DFT results

LDA gives trigonal As4BGa2In [P3m1] a mean density of states in a window of roughly ±0.2 eV centred on EF of 0.075 states/eV per atom. PBE predicts that orthorhombic Au2InPd [Pmmm] has a mean density of states in a window of roughly ±0.2 eV centred on EF of 0.460 states/eV per atom, a mean Fermi velocity ⟨vF⟩ of 6.478 10⁵ m/s, an isotropic shear modulus μ (Hill approximation) of 30.55 GPa, an E_Hill of 85.23 GPa, a Poisson's ratio νH in the Hill approximation of 0.395 and a longitudinal sound velocity vl (polycrystalline) of 3.524 km s⁻¹. LDA (VWN) gives L12 AuCu3 [Pm-3m] a mean density of states in a window of roughly ±0.2 eV centred on EF of 0.270 states/eV per atom and a mean Fermi velocity ⟨vF⟩ of 8.551 10⁵ m/s. PBEsol gives Ti2SiGe [P2/m] a mean density of states in a window of roughly ±0.2 eV centred on EF of 0.571 states/eV per atom and a mean Fermi velocity ⟨vF⟩ of 3.555 10⁵ m/s. PBE predicts that cubic F6RuTl3 [Fm-3m] has a mean density of states in a window of roughly ±0.2 eV centred on EF of 0.751 states/eV per atom, a spin polarisation near the Fermi level of -100 % and a largest atomic spin magnetic moment of 0.832 μB. r2SCAN+rVV10 gives WVAs2Cl2 [P-6m2] (at 2 GPa) a mean density of states in a window of roughly ±0.2 eV centred on EF of 0.557 states/eV per atom. PBE gives tetragonal NaO2Pb [P4/mmm] a mean density of states in a window of roughly ±0.2 eV centred on EF of 0.187 states/eV per atom, a mean Fermi velocity ⟨vF⟩ of 7.367 10⁵ m/s, an isotropic shear modulus μ (Hill approximation) of 52.83 GPa, an E_Hill of 132.7 GPa, an elastic tensor component C11 of 150.3 GPa and an elastic tensor component C12 of 61.99 GPa. BLYP gives orthorhombic GeHfNbSi [Pmmm] (10 GPa) a mean density of states in a window of roughly ±0.2 eV centred on EF of 0.393 states/eV per atom.